Simulation summary

formula & symmetry & system & theory & remark & result \\
\hline
Mg3HgO4 & Cmmm & - & PBEsol & - & bulk modulus B0 150 GPa \\
HfZr2MoN4 & P-6m2 & - & r²SCAN & - & N(E) within ~0.2 eV of EF 0.459 states/eV per atom \\
Ge5C3 & Cm & biaxially strained by +1% in the (001) plane & r²SCAN & without LO-TO splitting & ω_max(Γ) 859 cm^-1 \\
Zn7S6Te & Imm2 & - & PET-OMAD-S (machine-learned potential) & - & Debye temperature ΘD from the average sound velocity 319.4 K \\
TiNbMoSi5 & P4/mmm & - & PBEsol & - & N(E) within ~0.2 eV of EF 0.761 states/eV per atom \\
Ag2ZnSnS3Te & Cm & - & MN15 & - & volume per atom 24.5 A^3/atom \\
TiRhCo4 & F-43m & - & rev-vdW-DF2 & - & magnetization M 1.01 Bohr magnetons per atom \\
CsBa2O6At & R-3 & - & r²SCAN & - & conduction-band effective mass 0.77 m0 \\